DFT results

NbW2SnS8 (P-6m2), Se substituting for S (site 2 of 4), 1 in 24
functional: r²SCAN+rVV10
density of states within about 0.4 eV of the Fermi level: 0.217 states/eV per atom

MnBi (manganese bismuthide) (P6$_3$/mmc, no. 194), (11$\bar{2}$0)-oriented surface, 6.2 Å film
functional: LDA
surface energy: 1.09 J/m²

In$_3$GaGeTe$_5$ (C2, no. 5), As at the Te position (site 5 of 5), 1 in 15
functional: rev-vdW-DF2
density of states within about 0.4 eV of the Fermi level: 0.390 states/eV per atom

LaY2LuO6 (Cm)
functional: PBE
volume: 14.3 Å³ per atom

Pb3SSeTe(11-20) slab (P3m1), 10.9 Å film
functional: PBE
calculated smallest direct gap: 0.858 eV

FeB-type titanium monosilicide (Pnma, no. 62), (010)-oriented surface, 5.5 Å film
functional: PBE
surface energy: 1.90 J/m²

Ti (Fm-3m), (001) surface, 10.3 Å film
functional: PBE
mean distance to the nearest neighbour: 2.802 Å
distance between the film's outermost nuclei: 7.981 Å
shortest distance between two atoms: 2.777 Å

ordered Si$_{0.5}$Ge$_{2.5}$N$_4$ (I$\bar{4}$, no. 82)
functional: LDA
remark: doubtful
hole mass (harmonic mean over directions): 1.399 m_e